Computed values

At the SevenNet-l3i5+D3(BJ) (machine-learned potential) level, Cs2KSnOF5 (I4mm) shows a bulk modulus of 30 GPa.
At the PET-OMat-S (machine-learned potential) level, MgZn4SSe4 (I-4m2) (remark: without LO-TO splitting) shows a highest zone-center phonon frequency of 332 cm⁻¹.
At the HSE06 level, BaCuPb2 (Cmcm) shows a formation energy of -0.38 eV per atom.
According to PBEsol, FePTe (P21/c) has a calculated smallest direct gap of 0.919 eV.
According to r2SCAN, pyrite TiO2 has a calculated band gap of 1.83 eV. As measured, TiO2 (anatase, I41/amd) has a band gap of 3.2 eV (bulk).
At the r2SCAN level, In2TiF6 (P-3m1) (+2.4% [1-100] uniaxial strain, lateral dimensions fixed) shows an energy relative to the unstrained cell of -0.044 meV/atom and a uniaxial stress, positive in tension of 0.577 GPa.
At the r2SCAN level, PbFeC2O6 (R-3m) shows a lattice constant a of 5.009 Å, a lattice constant c of 16.36 Å, a density of 5.367 g/cm³ and a mean distance to the nearest neighbour of 1.525 Å.
At the r2SCAN level, InCuS (R-3m) shows a lattice constant a of 6.121 Å, a lattice constant c of 24.86 Å, a density of 5.197 g/cm³ and a mean distance to the nearest neighbour of 2.341 Å.
At the MACE-MPA-0 (machine-learned potential) level, CoFe3N4 (Pc) shows a volume of 9.3 Å³ per atom.
At the r2SCAN level, Sr3V2O8 (C2) ((001) in-plane biaxial strain of +1.6%) (remark: doubtful) shows a hole mass (harmonic mean over directions) of 2.245 m_e.
At the MS2 level, CaBi2S4 (I422) shows a hole mass (harmonic mean over directions) of 0.769 m_e.
At the r2SCAN level, Ag3AlF8 (C222) (+1% uniaxial strain parallel to [100]) shows a volume of 15.4 Å³ per atom.
At the r2SCAN level, Fe4Ni3 (I4/mmm) (-2.4% uniaxial strain parallel to [001]) shows a volume of 11.2 Å³ per atom.
At the HSE06 level, Sc2MnAuC (P4/mmm) (remark: not the ground state; doubtful) shows a largest spin moment on one atom of 3.252 μB.
According to LDA, cubic spinel MgMn2O4 (Fd-3m) has a net magnetic moment of 0.62 μB per atom. Experimentally, MgMn2O4 (phase not stated) has a saturation moment per atom of 0.029 μB (4.2 K, approximate).
According to HSE06+D3(BJ), C12H4F4Cl2O2 (P-1) (pressure: 2 GPa) has a calculated smallest direct gap of 2.317 eV.